monoclinic ZrSn₂PtSe₈ (P2/m) by HSE06+D3 → theoretical bandgap 0.9 eV
NiGe2 (Cmce), +2% biaxial strain in the (010) plane by r2SCAN meta-GGA → theoretical bandgap 0.0 eV
monoclinic MgV₅O₁₂ (C2) by r2SCAN meta-GGA → magnetization M 0.2 μB/atom
monoclinic SrCaIrGaO₆ (Cm), +1% uniaxial strain parallel to [001] by r2SCAN meta-GGA → theoretical bandgap 0.0 eV
rock-salt HgO (Fm-3m) by HSE12s → electronic density of states near the Fermi level (within about 0.2 eV) 0.219 states/eV per atom, average electron speed at the Fermi level 3.487 10⁵ m/s
triclinic Cd₂SnPbP₃Bi (P1) by MACE-MPA-0 (machine-learned potential) → modulus of rigidity (Hill average) 8.94 GPa, isotropic Young's modulus in the Voigt–Reuss–Hill (VRH) scheme 24.70 GPa, Poisson's ratio (Voigt–Reuss–Hill average) 0.382, vL (polycrystal) 2.811 km s⁻¹, polycrystalline transverse sound velocity 1.228 km s⁻¹, ΘD (elastic) 133.1 K
trigonal In₄Bi (P3̄m1) by DFT-LDA → enthalpy of formation 0.0 eV/atom
monoclinic CdHg₃Mg₄S₂Se₆ (Cm), -2% uniaxial strain parallel to [010] by r2SCAN-L → theoretical bandgap 0.5 eV
rhombohedral Ta₈Co₃NiAl₁₂ (R3̄m), at 7.5 GPa by PET-OMat-S (machine-learned potential) → average volume per atom 14 Å³ per atom
monoclinic V₁₀Os (C2/m) by BLYP → electronic density of states near the Fermi level (within about 0.4 eV) 1.327 states/eV per atom
monoclinic CsPF₄ (C2) by DD-r2SCANH → theoretical bandgap 8.8 eV
monoclinic La₄AgS₇ (C2/m) by HSE06 hybrid DFT (remark: doubtful: it includes the strain energy of another functional's geometry) → enthalpy of formation -2.0 eV/atom